DFT results

At the HSE06 on r2SCAN geometries level, an O atom (bonded to 2 In and 1 Ga; 2.99 Å from the defect) at interstitial H (charge +1; as a hydroxyl; nearest metals Zn at 2.5 Å, Ga at 2.6 Å, In at 2.6 Å, Zn at 2.9 Å and In at 3.1 Å) in InGaZnO₄ quenched into the amorphous state at 270 K ps⁻¹ (remark: such values missed their lab check; a learned potential made the glass) shows a ¹⁷O C_Q of 5.76 MHz.